Computed values

Within r2SCAN+U, trigonal SrNiIrO6 (No. 163) is found to have a largest atomic moment of 1.05 μB, a magnetisation of 0.00 T and a lead of parallel spins over the best other order of -14 meV per magnetic atom.